Calculated properties

According to r²SCAN+rVV10, C8H7NO3S in P2_1/m has a mean Bader basin volume (C) of 9.9 Å³, a mean Bader basin volume (H) of 6.3 Å³, a mean Bader basin volume (O) of 18.9 Å³, a mean Bader basin volume (N) of 10.9 Å³ and a mean Bader basin volume (S) of 5.9 Å³. At the DFT-r2SCAN level, Ca1 Ru1 Y3 in C2/m shows a mean Bader basin volume (Ca) of 22.6 Å³, a mean Bader basin volume (Y) of 29.4 Å³ and a mean Bader basin volume (Ru) of 41.1 Å³. At the r²SCAN+rVV10 level, Cs1 Ge1 Se4 Sm1 in P2_12_12_1 shows a mean Bader basin volume (Cs) of 39.5 Å³, a mean Bader basin volume (Sm) of 18.9 Å³, a mean Bader basin volume (Ge) of 14.6 Å³ and a mean Bader basin volume (Se) of 35.9 Å³. According to DFT-r2SCAN, K3 O6 Pm2 Pr1 in C2/m has a mean Bader basin volume (K) of 19.5 Å³, a mean Bader basin volume (Pr) of 17.9 Å³, a mean Bader basin volume (Pm) of 16.6 Å³ and a mean Bader basin volume (O) of 17.0 Å³. According to DFT-r2SCAN, CaGaNbO5 in C2/c has a mean Bader basin volume (Ca) of 12.7 Å³, a mean Bader basin volume (Ga) of 8.7 Å³, a mean Bader basin volume (Nb) of 8.8 Å³ and a mean Bader basin volume (O) of 14.7 Å³. According to DFT-r2SCAN, Cu6 Y2 Zn1 in P-3m1 has a mean Bader basin volume (Y) of 15.2 Å³, a mean Bader basin volume (Cu) of 15.8 Å³ and a mean Bader basin volume (Zn) of 16.9 Å³. At the DFT-r2SCAN level, Hf1 Pd5 Zn4 in P4/mmm shows a mean Bader basin volume (Hf) of 13.9 Å³, a mean Bader basin volume (Pd) of 17.6 Å³ and a mean Bader basin volume (Zn) of 11.3 Å³. At the r²SCAN+rVV10 level, Bi1 Br6 Cs2 Cu1 in Fm-3m shows a mean Bader basin volume (Cs) of 38.6 Å³, a mean Bader basin volume (Bi) of 22.0 Å³, a mean Bader basin volume (Cu) of 12.6 Å³ and a mean Bader basin volume (Br) of 36.1 Å³. At the DFT-r2SCAN level, Au1 Ca1 Ga1 in P-6m2 shows a mean Bader basin volume (Ca) of 13.7 Å³, a mean Bader basin volume (Au) of 29.9 Å³ and a mean Bader basin volume (Ga) of 21.9 Å³. At the DFT-r2SCAN level, Ag1 Mn1 Pd4 in Pmmm shows a mean Bader basin volume (Mn) of 11.2 Å³, a mean Bader basin volume (Pd) of 16.3 Å³ and a mean Bader basin volume (Ag) of 15.3 Å³. According to DFT-r2SCAN, Tl3IrF6 in Immm has a mean Bader basin volume (Tl) of 31.0 Å³, a mean Bader basin volume (Ir) of 14.1 Å³ and a mean Bader basin volume (F) of 14.8 Å³. According to DFT-r2SCAN, Ag1 La3 Zn1 in Cmcm has a mean Bader basin volume (La) of 29.1 Å³, a mean Bader basin volume (Ag) of 31.1 Å³ and a mean Bader basin volume (Zn) of 28.8 Å³. At the DFT-r2SCAN level, MgCu2Ag in Pmmn shows a mean Bader basin volume (Mg) of 5.5 Å³, a mean Bader basin volume (Cu) of 15.9 Å³ and a mean Bader basin volume (Ag) of 20.5 Å³. At the r²SCAN+rVV10 level, C6H5Cl3KNO5Ru in P-1 shows a mean Bader basin volume (K) of 19.4 Å³, a mean Bader basin volume (Ru) of 12.1 Å³, a mean Bader basin volume (C) of 8.9 Å³, a mean Bader basin volume (O) of 15.2 Å³, a mean Bader basin volume (N) of 11.8 Å³ and a mean Bader basin volume (H) of 5.2 Å³. At the DFT-r2SCAN level, silicon(IV) oxide (SiO2) in C2/m shows a mean Bader basin volume (Si) of 2.7 Å³ and a mean Bader basin volume (O) of 18.5 Å³. According to DFT-r2SCAN, C2 Hf1 Ti1 in R-3m has a mean Bader basin volume (Hf) of 10.8 Å³, a mean Bader basin volume (Ti) of 8.1 Å³ and a mean Bader basin volume (C) of 13.2 Å³.